With rev-vdW-DF2, we obtain for SiN adsorbed on Al-terminated Al3Ta(110) a q_Bader(ads) of -2.31 e, a ΔΦ upon adsorption (1 adsorbate per 1.4 nm²) of 0.25 eV and an ω_max of the adsorbate (harmonic) of 698 cm⁻¹.
Calculations on copper interstitial in amorphous W39Si23N38 (atom relaxed after insertion at the largest voids, unweighted mean over sites) with DFT (r2SCAN) (remark: a learned potential made the glass) yield a net atomic charge of Cu at its resting site from Bader analysis of 0.28 e, a volume of the Bader basin of Cu at its resting site of 13.1 Å^3, a μ(Cu) at the equilibrium site of 0.0 μB and a d_NN of Cu at its relaxed site of 2.02 angstrom.
With harmonic transition-state theory on r2SCAN+rVV10//rev-vdW-DF2, we obtain for the reaction CH3C(O)NCH2* + O* → CH3C(O)NCH* + OH* on the Ir(111) surface (remark: the same calculation in rev-vdW-DF2 missed its lab check on barriers) a log10 of the forward rate coefficient in s⁻¹ per surface site at 200 °C, for unit coverages of the reactants of -1.6, a log10 of the forward rate coefficient in s⁻¹ per surface site at 300 °C, for unit coverages of the reactants of 1.0, a log10 of the forward rate coefficient in s⁻¹ per surface site at 400 °C, for unit coverages of the reactants of 2.8 and a log10 of the site-normalized backward rate constant in s⁻¹ at unit coverages, 300 °C of 4.0.
With rev-vdW-DF2, we obtain for an ordered monolayer of the phosphonic acid C12H27O3P (R-PO(OH)2 → RPO3H* + ½ H2, R = dodecyl) on clean (100) facet of TiN (surface density 4.48 molecules per nm², 2 in each cell) (remark: this kind of calculation missed its lab check) an adlayer thickness from the outermost atom of the uncoated surface to that of the adsorbates, disregarding hydrogen of 15.2 angstrom.
Calculations on aqueous-phase Si–H scission by OH⁻ in the Si(SiH3)2F-H cluster model of Si (microsolvated by 3 extra waters, 1 mol/L etchant, associative route) with LC-ωPBE-D3(BJ)/SMD//B3LYP-D4 (remark: this method missed its lab check) yield a free energy of the pre-reaction complex with respect to the isolated reactants at 25 °C of 37.5 kJ mol⁻¹, a ΔG(separated reactants → intermediate adduct) at 25 °C of -15.9 kJ mol⁻¹, a G_TS2 − ΣG(isolated reactants) at 25 °C (cleavage of the Si–H bond accompanied by 2 H transfers) of 35.6 kJ mol⁻¹ and a ΔG(separated reactants → product complex) at 25 °C of -85.5 kJ mol⁻¹.
With HSE06+rVV10 on r2SCAN+rVV10 geometries, we obtain for single Cr atom on free-standing ML 1T-SnS2 with a top-bottom S vacancy pair at the shortest possible separation (remark: the same calculation in r2SCAN+rVV10 missed its lab check) an E_ads at the most favorable site, referenced to the isolated atom, positive for binding of 4.53 eV, a transition-state energy for penetration relative to the free atom of -1.74 eV, an energy at the most stable site relative to an adatom on the pristine sheet of -1.73 eV and a relative energy of the pass-through transition state (zero: adatom on pristine sheet) of 1.06 eV.
With r2SCAN+rVV10 in VASP, we obtain for atomic F adsorbed on Ge(100)-(2×1), with one H on each dimer atom (coverage 0.78 per nm²) (remark: not checked against measurements; a bond of the surface opens) an adsorption energy (negative if bound) of -3.15 eV and an adsorption energy relative to ½ F2 of -2.31 eV.
Calculations on the gas-phase ion-pair formation e⁻ + MnMe(CO)2 → MnMe(CO)⁻ + CO⁺ + e⁻ with B2GP-PLYP-D3(BJ)//ωB97X-D3(BJ) (remark: not checked against measurements; spin-contaminated) yield a thermodynamic threshold (T = 0 K) of 14.03 eV.
Calculations on the reaction Co(EtCp)* + H* → Co* + EtCpH* on Co(0001) (EtCpH: 1-ethylcyclopentadiene) with rev-vdW-DF2 (remark: this method puts whole depositions too far uphill) yield a reaction energy relative to isolated adsorbed species, without coadsorbate interactions of 0.81 eV.
With transition-state theory on rev-vdW-DF2//r2SCAN+rVV10, we obtain for the reaction O-H* + Hf(NMe2)4 → O-Hf(NMe2)3* + HNMe2 (Hf(NMe2)4 = tetrakis(dimethylamido)hafnium) at a full inhibitor layer of bis(dimethylamino)dimethylsilane (bound by SiMe2(NMe2)2 + H* → SiC4H12N* + C2H7N; 1.8 per nm²) on amorphous Al2O3 surface with an OH density of 7.2 nm⁻² (1.11 nm² surface unit cell, gas-phase pressure of 10 Pa) (remark: not checked against measurements; one patch of a glass that a learned potential made; the slab has a lower form; the top may be a constrained point on the way into the layer; with estimated vibrations) an Arrhenius activation energy of the surface reaction starting from the adsorbed state at 250 °C of 0.49 eV, a log10[k(250 °C)/s⁻¹] for the adsorbed precursor state reacting of 3.4, a decadic logarithm of the reverse reaction rate constant, k in s⁻¹, at 250 °C of 5.9 and a base-10 logarithm of the reactive sticking coefficient, 250 °C of -11.5.
With LAK on r2SCAN geometries, we obtain for a Ga atom (neighbours O at 1.83, 1.84, 1.85 and 1.91 Å; H at 1.94 Å; nearest metal Zn at 2.90 Å; 1.94 Å from the defect) at interstitial H (charge 0; as H on metal; nearest metals Zn at 1.9 Å, Ga at 1.9 Å, Ga at 2.2 Å, Ga at 2.9 Å and Zn at 2.9 Å) in Ga-Zn-O in the amorphous phase (Ga:Zn at. ratio 5:1) (remark: a learned potential made the glass; the isotropic part lacks core polarization; this form is never the stable one in HSE06) a Fermi contact term of the ⁶⁹Ga nucleus of -81.5 MHz, a gallium-69 principal hyperfine value of least magnitude of -63.9 MHz, a principal ⁶⁹Ga HFCC (middle in magnitude) of -88.9 MHz and a ⁶⁹Ga HFC tensor principal value of greatest magnitude of -91.7 MHz.
With hybrid DFT (HSE06), we obtain for an O atom (bonded to 1 Ga at 1.90 Å, 2 Zn at 1.97 Å and 1 In at 2.20 Å; 5.8 Å into the amorphous InGa3Zn2O8 from the interface) in a stack of amorphous Al2O3 on amorphous InGa3Zn2O8 (remark: one small model of the interface) an IAO-derived net atomic charge q(O) in the ground state of -1.04 e.
With rev-vdW-DF2, we obtain for a 5-layer stack of WSe2 in AbA BcB CbC BcB CbC stacking (site letters run upward through the stack, cations lowercase and anions uppercase) (remark: not checked against measurements) a valence band edge referenced to the upper vacuum level of -5.095 eV and a CBM vs. vacuum (top surface) of -4.061 eV.
With r2SCAN + harmonic transition-state theory, we obtain for interstitial F (F_i) diffusion in RuSi in Pm-3m, #221 (at 1 bar F2, assuming a dilute solution and no compound formation) (remark: not checked against measurements) a log₁₀ of the permeability Φ (atoms m⁻¹ s⁻¹) at 100 °C of -23.7, a log₁₀ of the permeability Φ (atoms m⁻¹ s⁻¹) at 400 °C of -5.0 and a log₁₀ of the permeability Φ (atoms m⁻¹ s⁻¹) at 800 °C of 3.7.
Calculations on the reaction HCN* → CN* + H* on Si-terminated Mo3Si(110) with rev-vdW-DF2 (remark: this method missed its lab check) yield a reaction barrier measured from the adsorbed reactant of 0.99 eV and a transition-state energy relative to the gas-phase reactant of -0.55 eV.
With DFT (r2SCAN), we obtain for the Ga_Si–V_Si pair in zinc-blende GeSi in F-43m, #216 (ordered alloy, total magnetic moment 1 μB for q = 0 and 0 μB for q = -1) (remark: the same atoms are lower as another defect; the spin is unsure; may be a broken-symmetry spin state; from an extrapolated curve; such barriers missed their lab check, and real ones can be far lower) a classical barrier for electron capture at charge state 0 (configuration-coordinate diagram) of 2.28 eV and a classical barrier for hole capture at charge state -1 (configuration-coordinate diagram) of 0.13 eV.